Calculated properties

gaseous TaCl4(OSiMe3), name: tetrachloro(trimethylsiloxo)tantalum; binary-encounter-Bethe (BEB) theory on Hartree-Fock orbitals with an ωB97M-V threshold (remark: not checked against measurements; Hartree-Fock's electronic state may differ from DFT's); maximum total EI cross section: 27.6 Å²; electron impact energy at maximum σ_ion: 75 eV